Crystal	Symmetry	Functional	Remark	Electron effective mass [m_e]
Zn2CdMgTe4	Cm	PBEsol+D3(BJ)	-	0.10
NaBaLaI6	P3	WC	doubtful	7.89
In3Sc2YTe6	C2/m	mTASK	doubtful	0.87
RbCsSe	P42/mmc	mBEEF	-	0.37
Na2LiTaSSe3	Cm	GGA-PBEsol	-	1.64
YBaTe2F	P4/mmm	rMGGAC	-	0.31
Cu2LiKBr4	I222	HSE06 hybrid DFT	-	0.47
BiHAt2	P63/mmc	rVV10	-	0.19
PbSrC4N4S4	C2	BEEF-vdW	doubtful	0.98
Zr2HfSiO8	P-42m	GGA-PBEsol	-	2.01
SnMgCs2Te4	I-42m	HSE06 hybrid DFT	-	0.49
LaAlSb2S6	R3m	DFT-LDA	-	0.34
YVS4	P-1	BEEF-vdW	doubtful	2.85
SnTiMg2O6	R3	r2SCAN+D3(BJ)	doubtful	1.22
ordered In0.8Ga0.2P	R3m	HSE06 hybrid DFT	-	0.10
AuKSeS	Pmc21	DFT-LDA	-	0.65
Al4BNPAs3	Cm	TASK	-	0.46
Pt2SnS2Se4	C2	r2SCAN+D3(BJ)	doubtful	0.68
MgBa3O4	Pmmm	GGA-PBEsol	doubtful	0.61
RhCsSe2	P-3m1	GGA-PBEsol	-	0.37
Hg3PClI2	Pm	r2SCAN meta-GGA	-	0.16
Zn4BeS3Se2	R3m	HSE06 hybrid DFT	-	0.20
CdBeSSe	P3m1	PBEsol+D3(BJ)	-	0.15
Bi2CaBaO4I2	Amm2	r2SCAN meta-GGA	-	0.60